Calculations on Ni4Te3SO4 (I4mm) (spins ferromagnetic) with r2SCAN meta-GGA yield a calculated band gap of 0.00 eV. Calculations on FeMg₆Ge₂ (P6̄2m) (-4.5% biaxial strain in the (11-20) plane) with HSE06 hybrid DFT yield a calculated band gap of 0.00 eV. Calculations on Co₂Pt (C2/m) (no spin) with DFT-LDA yield a calculated band gap of 0.00 eV. With r2SCAN meta-GGA, we obtain for Mn₃Fe₃PtCo (P4mm) (+1.5% biaxial strain in the (001) plane, other dimensions held) a calculated band gap of 0.00 eV. With DFT (PBEsol), we obtain for LiAgF₂ (Pmma) a calculated band gap of 0.24 eV. Calculations on PdPtBi₂O₈ (P2/m) with vdW-DF2 yield a calculated band gap of 0.00 eV. Calculations on Cu2ZnGeSTe3 (Amm2) with HSE12 yield a calculated band gap of 0.00 eV. With DFT (PBEsol), we obtain for PdFe₂Te₄ (C2/m) (spins 90° spiral) a calculated band gap of 0.00 eV. With DFT-LDA, we obtain for TaCr₂C (Cmmm) a calculated band gap of 0.00 eV. With BEEF-vdW, we obtain for Ga₃Al₃N₄P₂ (P3m1) (-3% uniaxial strain along [11-20]) a calculated band gap of 0.00 eV. Calculations on FeCo₃Ni₃ (I4mm) with DFT-LDA yield a calculated band gap of 0.00 eV. With r2SCAN meta-GGA, we obtain for Zr₅Mo (Cmmm) (at 16 GPa) a calculated band gap of 0.00 eV.